First-principles data

We ran r2SCAN on a neutral Ti-on-Al antisite in Ti3AlCN (space group P-3m1) (48-atom cell) and found that its density of states within about 0.4 eV of the Fermi level is 0.444 states/eV per atom.

When Zn2Pt19Ag15 (space group Cm) (far pair) is calculated with r2SCAN+SOC, the density of states within about 0.4 eV of the Fermi level is 0.649 states/eV per atom.

We ran r2SCAN on CuGa<sub>2</sub>Sc<sub>2</sub> (space group P4/mbm, no. 127) and found that its density of states within about 0.4 eV of the Fermi level is 0.591 states/eV per atom.

When La8As5P (space group I-4) is calculated with LDA, the density of states within about 0.4 eV of the Fermi level is 0.868 states/eV per atom.

We ran HSE06 on a neutral O vacancy (site 1 of 2) in FeSb2O6 (space group P42/mnm) (36-atom cell) (remark: doubtful: the run may have ended in a false, metastable or unconverged electronic or spin state) and found that its density of states within about 0.4 eV of the Fermi level is 0.116 states/eV per atom, its spin polarisation near the Fermi level is -60.60 %, its net spin moment of the cell is 17.18 μB and its largest spin moment on one atom is 3.916 μB.

We ran PBEsol on CuTe<sub>4</sub>Zr<sub>2</sub> (space group Fd-3m, no. 227) and found that its density of states within about 0.4 eV of the Fermi level is 0.467 states/eV per atom.

When substitutional Ga on the vanadium site in rutile O<sub>2</sub>V (space group P4<sub>2</sub>/mnm, no. 136) (1 out of 8) is calculated with HSE06, the density of states within about 0.4 eV of the Fermi level is 0.038 states/eV per atom, the spin polarisation near the Fermi level is 99.99 %, the net spin moment of the cell is 6 μB and the largest spin moment on one atom is 1.005 μB.

When a neutral missing La atom (8-fold site) in BrLa<sub>5</sub>Sb<sub>3</sub> (space group P6<sub>3</sub>/mcm, no. 193) (36-atom supercell) is calculated with r2SCAN, the density of states within about 0.4 eV of the Fermi level is 0.724 states/eV per atom.

When CuHfSn (space group I4/mmm, no. 139) is calculated with PBEsol, the density of states within about 0.4 eV of the Fermi level is 0.375 states/eV per atom.

We ran HISS on FeNb<sub>14</sub>W (space group P4/mmm, no. 123) and found that its density of states within about 0.4 eV of the Fermi level is 0.927 states/eV per atom.

We ran HISS on a neutral missing Cu atom in Au<sub>4</sub>CuPd<sub>3</sub> (space group C2/m, no. 12) (32-atom supercell) (remark: doubtful: the average over energy may be far from the value at the Fermi level itself, and can even change the other way) and found that its density of states within about 0.4 eV of the Fermi level is 0.233 states/eV per atom.

We ran HISS on Ag<sub>3</sub>InMg<sub>2</sub> (space group Cmmm, no. 65) and found that its density of states within about 0.4 eV of the Fermi level is 0.182 states/eV per atom.

We ran MS2 on substitutional As in body-centered cubic Nb (x_As = 12.5%) and found that its density of states within about 0.4 eV of the Fermi level is 0.665 states/eV per atom.

We ran LDA on Ge<sub>3</sub>Ir<sub>4</sub>ScSr<sub>2</sub> (space group P-4m2, no. 115) and found that its density of states within about 0.4 eV of the Fermi level is 0.464 states/eV per atom.

When substitutional Ga on the Al site (site 9 of 9) in AgAl<sub>9</sub>CuPt (space group P4mm, no. 99) (1 out of 36) is calculated with HSE06, the density of states within about 0.4 eV of the Fermi level is 0.258 states/eV per atom.

We ran r2SCAN on substitutional Bi on the Ti site (site 1 of 4) in HfN<sub>6</sub>NbTi<sub>4</sub> (space group P3m1, no. 156) (1 out of 16) (remark: doubtful: the cells may differ in a second way, such as a distortion that only some of them made, so their differences needn't come from the stated change) and found that its density of states within about 0.4 eV of the Fermi level is 0.400 states/eV per atom.

When BaCrS3 (space group P63/mmc) is calculated with LDA, the density of states within about 0.4 eV of the Fermi level is 0.613 states/eV per atom, the spin polarisation near the Fermi level is 52.05 % and the largest spin moment on one atom is 1.685 μB.

When substitutional vanadium on the Nb site (4-fold site) in Nb<sub>5</sub>Si<sub>3</sub> (space group Fmmm, no. 69) (1 out of 20) is calculated with HSE06, the density of states within about 0.4 eV of the Fermi level is 0.331 states/eV per atom.

We ran HSE06 on Ca<sub>2</sub>PPd<sub>2</sub>Pt<sub>6</sub> (space group Cm, no. 8) and found that its density of states within about 0.4 eV of the Fermi level is 0.363 states/eV per atom.

We ran HSE06 on substitutional Ca on the La site (20-fold site) in BCo<sub>4</sub>La (space group P6/mmm, no. 191) (1 out of 6) (remark: doubtful: the cells may be in different spin or electronic states, so their differences needn't come from the stated change) and found that its density of states within about 0.4 eV of the Fermi level is 0.367 states/eV per atom, its spin polarisation near the Fermi level is -21.97 %, its net spin moment of the cell is 31.85 μB and its largest spin moment on one atom is 1.980 μB.

When neutral interstitial O in bcc Cr (32-atom supercell) is calculated with HSEsol, the density of states within about 0.4 eV of the Fermi level is 0.453 states/eV per atom.

We ran PBEsol on Ag<sub>2</sub>Hg<sub>4</sub>Pd<sub>3</sub> (space group Fmm2, no. 42) and found that its density of states within about 0.4 eV of the Fermi level is 0.328 states/eV per atom and its energy of mixing from Hg4Ag5 and Hg4Pd5 in the I4/mmm structure is -20.10 meV/atom.

We ran r2SCAN+SOC on AlMgNY<sub>2</sub> (space group P4/mmm, no. 123) and found that its density of states within about 0.4 eV of the Fermi level is 0.178 states/eV per atom.

When substitutional Pb on the Sb site in Heusler MgNi<sub>2</sub>Sb (1 out of 8) is calculated with LDA, the density of states within about 0.4 eV of the Fermi level is 0.472 states/eV per atom.